Computed values

tetragonal intermetallic PtNiCuAl<sub>3</sub> (P4mm, tetragonal) by r²SCAN => density of states within about 0.2 eV of the Fermi energy 0.295 states/eV per atom